| Compound | Space group | Case | Method | Remark | Result |
|---|---|---|---|---|---|
| MoOI2 adsorbed on Si-terminated hexagonal MoSi2(10-11) | - | - | rev-vdW-DF2 | - | shortest Mo–Si bond length between adsorbate and surface 2.40 Å; shortest Mo-Mo bond length at the adsorbate/surface interface 2.55 Å; shortest I–Si bond length between adsorbate and surface 2.77 Å; shortest O–Si bond length between adsorbate and surface 1.72 Å; shortest O–Mo bond length between adsorbate and surface 2.16 Å; max. Mo-I bond length (adsorbate) 2.85 Å |
| Ca2MgPt2 | Immm | - | RPBE + Boltzmann transport | the same calculation in r2SCAN missed its lab check | phonon-limited electrical resistivity along a at 673 K 18.8 μΩ-cm; phonon-limited electrical resistivity along b at 673 K 17.7 μΩ-cm; electron-phonon resistivity at 673 K along [001] 27.9 μΩ-cm; directionally averaged electron-phonon resistivity at 673 K 20.6 μΩ-cm |
| [Fe(C₆H₆O₇)(H₂O)₄]⁺(aq) | - | octahedral, sextet, ligand bound by 1 alcohol O and 1 carboxyl O, protonated at carboxyl O ×2; ligand, in any protonation state: citrate | B3LYP-D4/C-PCM with no outer waters | - | O–H distance for the bond involving the most positive hydrogen atom 0.972 Å; E_ZPE 605.0 kJ/mol; coordination number of Fe 6 |
| polar Pca2₁ phase of Hf₀.₅Zr₀.₅O₂ with 3.12 cat.% Al and 3.12 cat.% Ta | - | stress-free, one quasi-random Hf15Zr15AlTaO64 cell | PBEsol | not checked against measurements | bulk modulus (Voigt–Reuss–Hill average) 206 GPa; Hill shear modulus, G_H 105 GPa |